formula & symmetry & theory & bare plasma frequency ω_pl [eV] & square root of the mean-square Fermi velocity [×10⁵ m/s] & product of electrical resistivity ρ and carrier mean free path λ [×10⁻¹⁶ Ω m²] & ħω_p,min [eV] & maximum Drude plasma frequency [eV] & ρλ product along the best axis [×10⁻¹⁶ Ω m²] \\
\hline
orthorhombic ScZnAl & Immm, no. 71 & r2SCAN meta-GGA & 4.69 & 5.16 & 12.4 & 4.57 & 4.77 & 12.1 \\